α-cristobalite SiO2(101) with 4.9 single silanols per nm², gain peak (mostly the O-H stretch of weakly hydrogen-bonded OH bonded to Si) in the infrared difference spectrum (after less before, reacting groups only, field normal to the surface, 20 cm-1 line width) of the step O-Ru(C5H5)* + H2O + H2O → O-Ru(OH)* + CpH + H2O (earlier: RuCp2 binds at O-H and loses Cp as CpH), 1.6 nm² cell
functional: r2SCAN+rVV10
remark: not checked against measurements; the product may have lower forms
IR band strength gained per cell, quoted for a single line with the same peak height: 18 km/mol